Computed values

We ran r2SCAN+rVV10 on diethyl disulfide adsorbed on model SiOCH: methylated a-SiO<sub>2</sub>, 2.8 Si-CH<sub>3</sub> nm⁻², 1.4 OH nm⁻² (slab cell with a surface area of 1.45 nm²) (remark: not checked against measurements; one patch of a glass that a learned potential made; the slab may have a lower form) and found that its molecular ΔE<sub>ads</sub> (negative for binding) is -0.75 eV.